DFT results

MgZr₃N₄ (No. 139) | MACE-MPA-0 (machine-learned potential) | volume: 11.8 Å3/atom
Ag₂CuSiTe₄ (No. 121) | HSE06 | DOS within ~0.2 eV of E_F: 0.436 states/eV per atom
CsTaOBrF₃ (No. 1) | SevenNet-l3i5+D3(BJ) (machine-learned potential) | polycrystalline shear modulus in the Voigt-Reuss-Hill approximation: 6.93 GPa | E_Hill: 17.99 GPa | ν_VRH: 0.297 | v_L (polycrystal): 2.251 km/s | transverse elastic wave velocity in the polycrystal: 1.210 km/s | θ_D from elastic constants: 140.6 K
ZrTi₃Si₄ (No. 8), under uniaxial strain of -1% in the [100] direction | PBEsol (remark: without LO-TO splitting) | top zone-centre optical mode: 470 cm⁻¹